AM05 gives TaW2N3 (space group P-62m) (remark: doubtful) a mean density of states in a window of roughly ±0.2 eV centred on EF of 0.453 states/eV per atom. r²SCAN+rVV10 predicts that Cu2 Ta1 Ti1 (space group No. 187) has a mean density of states in a window of roughly ±0.2 eV centred on EF of 0.963 states/eV per atom.